Computed values

1. AlGaIn2P4 (P3m1), point defect Al_In× (site 1 of 2), 32-atom cell, from the pure elements: DFT (LDA) (remark: doubtful: it includes the strain energy of another functional's geometry) formation energy -0.80 eV
2. NiCoFe5Mn (Immm), point defect Va_Ni×, 32-atom cell, from the pure elements: optPBE-vdW (remark: doubtful: it includes the strain energy of another functional's geometry) formation energy 1.62 eV
3. Pb2MgSe3 (P-3m1), point defect Va_Se× (site 3 of 4), 48-atom cell, from the pure elements: PET-OMat-S (machine-learned potential) formation energy 1.97 eV
4. Al4NAs3 (C2), point defect Va_As× (site 2 of 2), 48-atom cell, from the pure elements: PET-OMAD-S (machine-learned potential) formation energy 1.15 eV